r2SCAN meta-GGA gives Ba₂RuNbO₆ (Fm3̄m, no. 225) a mean Bader atomic volume of barium of 20.8 Å3, a mean Bader atomic volume of ruthenium of 11.4 Å3, a mean Bader atomic volume of niobium of 9.0 Å3 and a mean Bader atomic volume of oxygen of 11.8 Å3.

r2SCAN meta-GGA gives LaRh₂Bi (R3̄m, no. 166) a mean Bader atomic volume of lanthanum of 21.8 Å3, a mean Bader atomic volume of rhodium of 21.3 Å3 and a mean Bader atomic volume of bismuth of 25.2 Å3.